Calculated properties

gas-phase electron–IrO<sub>2</sub>Cl collision process yielding the IrO<sub>2</sub>⁺ fragment ion, a neutral Cl atom and 2 free electrons
functional: CCSD(T)//ωB97X-D3(BJ)
remark: not checked against measurements; some of this molecule's thresholds have a large triples correction
thermochemical threshold energy at 0 K: 13.77 eV

gaseous GaMe(OH)2, name: dihydroxo(methyl)gallium
functional: ωB97M-V//ωB97X-D3(BJ)
Ga 4p share of the extra electron's orbital in the relaxed anion: 34 %
Ga 4s share of the extra electron's orbital in the relaxed anion: 24 %
O 2p share of the extra electron's orbital in the relaxed anion: 13 %
C 2p share of the extra electron's orbital in the relaxed anion: 6 %
H 1s share of the extra electron's orbital in the relaxed anion: 4 %
share of the extra electron's orbital in the relaxed anion that lies outside the free atoms' occupied shells: 14 %

gaseous ReOCl3⁺, doublet, cation of: trichlorooxorhenium
functional: ωB97X-D3(BJ)
largest Cl-Re-O angle: 119 degrees

decomposition of surface-bound CHC(O)O to surface-bound CC(O)O and hydrogen adatom on Ir(211)
functional: r2SCAN+rVV10//rev-vdW-DF2
remark: the same calculation in rev-vdW-DF2 missed its lab check; the saddle has no imaginary mode on a rigid slab; the saddle is mainly another motion than the bond's breaking
activation barrier from the adsorbed reactant: 1.00 eV

H–Y pair (neutral atoms, isolated), lowest electronic state found, relative to the separated-atom limit
functional: scalar-relativistic PBE0
remark: not checked against measurements
interaction energy (0.25 Å apart): 516.2 eV
interaction energy (0.3 Å apart): 355.7 eV
interaction energy (0.35 Å apart): 257.8 eV
interaction energy (0.4 Å apart): 192.1 eV
interaction energy (0.45 Å apart): 145.2 eV
interaction energy (0.5 Å apart): 110.5 eV

titanium-doped tetragonal-phase Hf<sub>0.5</sub>Zr<sub>0.5</sub>O<sub>2</sub> (P42/nmc), doping level 12.5% of cation sites, zero stress, one Hf<sub>14</sub>Zr<sub>14</sub>Ti<sub>4</sub>O<sub>64</sub> special quasirandom structure (SQS)
functional: r2SCAN+rVV10
remark: the tetragonal cell is distorted, and is tetragonal only on average
effective coordination number of O: 3.0
mean bond length of O: 2.095 Å

zincblende SiC, Ga<sub>Si</sub> center
functional: hybrid DFT (HSE06)
distance from the Ga atom to its nearest neighbour, C (charge 0): 1.98 Å
displacement of the Ga atom from the lattice site (charge 0): 0.04 Å

gas-phase dissociative ionization e⁻ + dmp → (CH3)2NCH2CH2CH⁺ (rearranged) + H + 2 e⁻, parent molecule: 3-dimethylaminopropyl radical
functional: ωB97M-V//ωB97X-D3(BJ)
remark: not checked against measurements
thermochemical threshold energy at 0 K: 9.06 eV

Ru(0001) slab with adsorbed atomic F
functional: detailed balance with unit sticking on optB88-vdW//rev-vdW-DF2
remark: the same calculation in rev-vdW-DF2 missed its lab check on binding energies
log10 of the desorption rate constant in s⁻¹ (200 °C): -30.5
log10 of the desorption rate constant in s⁻¹ (300 °C): -22.7
log10 of the desorption rate constant in s⁻¹ (400 °C): -17.2

alpha-AlF<sub>3</sub>, Ta<sub>i</sub> center
functional: r2SCAN with HSE06 band edges
remark: a lower state may be missing; spin-orbit coupling matters here, and is left out; less sure for a partly filled d or f shell; a charge may not be stable; the host's gap may be too narrow
transition level above valence band (0/-1): 9.27 eV
transition level below conduction band (0/-1): 1.25 eV
transition level above valence band (-1/-2): 9.28 eV
transition level below conduction band (-1/-2): 1.23 eV

the reaction Mo((CH3)3CN)2(N(CH3)2)2* + H* → Mo((CH3)3CN)2(N(CH3)2)* + HN(CH3)2* on Si-terminated Mo3Si(110)
functional: optB88-vdW//rev-vdW-DF2
remark: the same calculation in rev-vdW-DF2 missed its lab check; a lower path, on which other bonds change too, may exist
activation barrier from the separately adsorbed reactants: 1.17 eV

interstitial O in a stack of amorphous Al2O3 between Mo(110) electrodes, 2.1 Å from the electrode's outer plane at interface 1, 8.9×10¹³ per cm²
functional: DFT (r2SCAN)
remark: one site in one model
number of Bader electrons that the electrode gains from the defect: -0.56
length of the O atom's shortest bond, to Al: 1.72 Å
Bader charge of the O atom: -1.64 e